Computed values

[r2SCAN molecular dynamics] initially clean Al(110) with 8.9 F atoms added per nm², recoil ejection of AlF from the surface, kick along the outward normal to the group AlF as a whole, which has 4 Al-F and 1 Al-Al bonds to the surface and whose Al lies 1.43 Å below the highest atom, 0.90 nm² cell at 0 K, one trajectory after a recoil of 11.63 eV: kinetic energy of the AlF centre-of-mass motion normal to the surface after 83.23 fs = 1.44 eV, kinetic energy of the AlF centre-of-mass motion normal to the surface after 106.87 fs = 0.95 eV, kinetic energy of the AlF centre-of-mass motion normal to the surface after 136.94 fs = 0.44 eV, kinetic energy of the AlF centre-of-mass motion normal to the surface after 190.98 fs = 0.11 eV, kinetic energy of the AlF centre-of-mass motion normal to the surface after 262.85 fs = 0.07 eV